* orthorhombic ordered Hf2.5Ti2.5Ge3 in #38, V(Hf)× center (next to 5 Ge, 5 Hf and 5 Ti), 32 atoms/cell: r2SCAN electronic DOS in a window of about ±0.4 eV centered on the Fermi energy 0.570 states/eV per atom
* W2AgCuAl8 in P312: PBEsol electronic DOS in a window of about ±0.4 eV centered on the Fermi energy 0.496 states/eV per atom
* trigonal Nb10Ge7 in #162, V(Nb)× center (site 1 of 3), 34 atoms/cell: r2SCAN electronic DOS in a window of about ±0.4 eV centered on the Fermi energy 0.484 states/eV per atom
* trigonal ordered HfSSe0.75Te0.25 in #156, As(S) center (site 1 of 4), substitution level 1/12: rVV10 electronic DOS in a window of about ±0.4 eV centered on the Fermi energy 0.223 states/eV per atom
* Nb2MoReS8 in Imm2, Se substituting for S (site 3 of 4), 1 in 16: optB88-vdW (remark: doubtful: the average over energy may be far from the value at the Fermi level itself, and can even change the other way) electronic DOS in a window of about ±0.4 eV centered on the Fermi energy 0.506 states/eV per atom
* trigonal BiCo2F9 in #150, Cl(F) center (next to 1 Co), substitution level 1/27: r2SCAN (remark: not the ground state; doubtful: the cells may differ in a second way, such as a distortion that only some of them made, so their differences needn't come from the stated change) electronic DOS in a window of about ±0.4 eV centered on the Fermi energy 0.067 states/eV per atom, electron spin polarization in an energy window around E_F -76.46 %
* monoclinic Y3Pt4Ge4 in #12, Y(i)× center, 33 atoms/cell: PBEsol electronic DOS in a window of about ±0.4 eV centered on the Fermi energy 0.378 states/eV per atom
* Rb2NaNiF6 in Fm-3m, Co substituting for Ni, 1 in 4: r2SCAN (remark: doubtful: the cells may differ in a second way, such as a distortion that only some of them made, so their differences needn't come from the stated change) electronic DOS in a window of about ±0.4 eV centered on the Fermi energy 0.215 states/eV per atom, electron spin polarization in an energy window around E_F -94.51 %
* rhombohedral Y3Ni8Ag in #160: rev-vdW-DF2 electronic DOS in a window of about ±0.4 eV centered on the Fermi energy 0.845 states/eV per atom
* Cu2Al3 in P-3m1, Hf substituting for Cu, 1 in 12: HSE06 electronic DOS in a window of about ±0.4 eV centered on the Fermi energy 0.219 states/eV per atom
* tetragonal Mn2FeCo in #119, V(Fe)× center, 32 atoms/cell: PBEsol (remark: doubtful) electronic DOS in a window of about ±0.4 eV centered on the Fermi energy 1.148 states/eV per atom, electron spin polarization in an energy window around E_F -1.16 %, net μ_spin per cell 11.48 μB, maximum local spin moment 2.025 μB
* trigonal La6NiSn2 in #157: TASK (remark: doubtful: the cell's symmetry or starting geometry may have kept it from a lower structure) electronic DOS in a window of about ±0.4 eV centered on the Fermi energy 0.938 states/eV per atom